Calculated properties

crystal & system & theory & remark & work function of the unfunctionalized surface [eV] \\
\hline
clean Mo(110) & ordered monolayer of the phosphonic acid C4H11O3P (R-PO(OH)2 → RPO3H* + ½ H2, R = butyl), 4.77 molecules per nm², 1 per cell & optB88-vdW on rev-vdW-DF2 geometries & not checked against measurements; noisy by about 0.05 eV & 4.84 \\